First-principles data

nitrogen incorporated in place of oxygen in an amorphous Ga-Zn-O network (Ga-to-Zn ratio of 1 to 1), O site originally coordinated by two Ga at 1.92 and 1.96 Å and two Zn at 2.00 and 2.21 Å by hybrid DFT (HSE06) (remark: a learned potential made the glass; not checked against measurements, and a related check on crystals missed; a single hole may be bound too weakly; one site in one model) → (+/0) charge transition level below the CBM 1.96 eV, (0/-) charge transition level below the CBM 1.73 eV, (+/0) charge transition level above the VBM 0.96 eV, (0/-) charge transition level above the VBM 1.19 eV
simulation model 2 of a non-crystalline HfO2 layer over non-crystalline SiO2, mean line of the regular O atoms inside the amorphous SiO2 in a stack by PBEsol ΔSCF on HSE06 geometries (remark: one small model of the interface; includes this model's interface dipole) → O 1s core-level shift with respect to the mean binding energy in the a-HfO2 interior 1.84 eV